{"formula": "gas-phase reaction SiH2(PH3) → SiH2 + PH3", "xc": "a collision-limit estimate on r2SCAN-D4//PBE0-D3(BJ)", "remark": "not checked against measurements", "log10 of the upper limit to the high-pressure-limit rate constant (s⁻¹) at 200 °C": 3.1, "log10 of the upper limit to the high-pressure-limit rate constant (s⁻¹) at 300 °C": 5.5, "log10 of the upper limit to the high-pressure-limit rate constant (s⁻¹) at 400 °C": 7.1}
{"formula": "the gas-phase reaction SnH(NMe2)3 → SnH(NMe2)2 + NMe2", "xc": "a collision-limit estimate on CCSD(T)//PBE0-D3(BJ)", "remark": "not checked against measurements", "log10 of the upper limit to the high-pressure-limit rate constant (s⁻¹) at 200 °C": -7.7, "log10 of the upper limit to the high-pressure-limit rate constant (s⁻¹) at 300 °C": -2.8, "log10 of the upper limit to the high-pressure-limit rate constant (s⁻¹) at 400 °C": 0.7}
{"formula": "gas-phase reaction Ag(hfac)(C2H4) → Ag(hfac) + C2H4", "case": "hfac: hexafluoroacetylacetonato", "xc": "a collision-limit estimate on CCSD(T)//PBE0-D3(BJ)", "remark": "not checked against measurements", "log10 of the upper limit to the high-pressure-limit rate constant (s⁻¹) at 200 °C": 5.6, "log10 of the upper limit to the high-pressure-limit rate constant (s⁻¹) at 300 °C": 7.8, "log10 of the upper limit to the high-pressure-limit rate constant (s⁻¹) at 400 °C": 9.3}
{"formula": "the gas-phase reaction [MoCl4]2 → 2 MoCl4", "xc": "a collision-limit estimate on ωB97M-V//PBE0-D3(BJ)", "remark": "not checked against measurements; a ground state's spin is unsure", "log10 of the upper limit to the high-pressure-limit rate constant (s⁻¹) at 200 °C": 12.8}